4H-SiC (space group P63mc), interstitial Ti, 4H polytype, charge +2, 2 unpaired electrons
functional: PBEsol (partly with r2SCAN force constants) + T-matrix
remark: not checked against measurements; the defect's scattering is probably a little low; a charged defect's resonance can depend on the cell's size; leaves out scattering by the defect's spin or reorientation; from a small supercell, whose images affect the defect strongly; the force constants are rough
lowest phonon scattering resonance frequency (sharp or broad) from phase-shift analysis: 6.0 THz